DFT results

KVOBr4 (C2, #5) by r2SCAN+rVV10 => occupation n_3p per K atom 6.0, VBM-referenced center of mass of the occupied K 3p partial DOS -12.04 eV, occupation n_3d per V atom 3.2, VBM-referenced center of mass of the occupied V 3d partial DOS -3.32 eV, occupation n_2p per O atom 4.5, VBM-referenced center of mass of the occupied O 2p partial DOS -4.10 eV
ε-Fe2N (P-31m) by r2SCAN => occupation n_3d per Fe atom 6.5, Fe 3d-band center vs. EF (occupied states) -3.45 eV, occupation n_2p per N atom 4.4, N 2p-band center vs. EF (occupied states) -6.59 eV
Sc4RhIr2 (R-3m, #166) by r2SCAN => occupation n_3d per Sc atom 1.8, Sc 3d-band center vs. EF (occupied states) -2.27 eV, occupation n_4d per Rh atom 8.5, Rh 4d-band center vs. EF (occupied states) -2.55 eV, occupation n_5d per Ir atom 8.2, Ir 5d-band center vs. EF (occupied states) -2.79 eV
CuHgMn2O6 (C2/m, #12) by r2SCAN+U => occupation n_2p per O atom 5.0, VBM-referenced center of mass of the occupied O 2p partial DOS -3.50 eV
Sr2NiPt4Sb3 (P-4m2, #115) by r2SCAN => occupation n_5p per Sb atom 3.7, Sb 5p-band center vs. EF (occupied states) -3.97 eV
ScV2Ni9 (P4/mmm, #123) by r2SCAN => occupation n_3d per Sc atom 2.1, Sc 3d-band center vs. EF (occupied states) -3.07 eV, occupation n_3d per V atom 3.9, V 3d-band center vs. EF (occupied states) -2.94 eV, occupation n_3d per Ni atom 8.8, Ni 3d-band center vs. EF (occupied states) -2.48 eV
Cu2GaCl6 (C2/m) by r2SCAN+U+rVV10 => occupation n_3d per Cu atom 9.6, VBM-referenced center of mass of the occupied Cu 3d partial DOS -2.46 eV, occupation n_4s per Ga atom 0.9, VBM-referenced center of mass of the occupied Ga 4s partial DOS -8.83 eV, occupation n_4p per Ga atom 1.5, occupation n_3p per Cl atom 5.4
C8H24N6NiO4 (P-1, #2) by r2SCAN+rVV10 => occupation n_2p per N atom 3.4, VBM-referenced center of mass of the occupied N 2p partial DOS -6.56 eV, occupation n_1s per H atom 0.6, VBM-referenced center of mass of the occupied H 1s partial DOS -6.43 eV, occupation n_3d per Ni atom 8.3, VBM-referenced center of mass of the occupied Ni 3d partial DOS -2.05 eV
Ti4Pd3Al2 (C2/m, #12) by r2SCAN => occupation n_3d per Ti atom 2.9, Ti 3d-band center vs. EF (occupied states) -1.72 eV, occupation n_4d per Pd atom 9.2, Pd 4d-band center vs. EF (occupied states) -3.99 eV, occupation n_3p per Al atom 2.5, Al 3p-band center vs. EF (occupied states) -2.96 eV
Ba2Mg4ZnGa3 (P-4m2, #115) by r2SCAN => occupation n_5p per Ba atom 6.0, Ba 5p-band center vs. EF (occupied states) -13.59 eV, occupation n_3d per Zn atom 10, Zn 3d-band center vs. EF (occupied states) -7.37 eV, occupation n_4s per Ga atom 1.7, Ga 4s-band center vs. EF (occupied states) -5.88 eV
ZrTaS4 (C2/m, #12) by r2SCAN+rVV10 => occupation n_4d per Zr atom 2.7, occupation n_5d per Ta atom 3.7, occupation n_3p per S atom 4.5, S 3p-band center vs. EF (occupied states) -3.83 eV
C13H20ClN3O2 (P-1, #2) by r2SCAN+rVV10 => occupation n_2p per N atom 3.8, VBM-referenced center of mass of the occupied N 2p partial DOS -5.74 eV, occupation n_3p per Cl atom 5.7, VBM-referenced center of mass of the occupied Cl 3p partial DOS -0.74 eV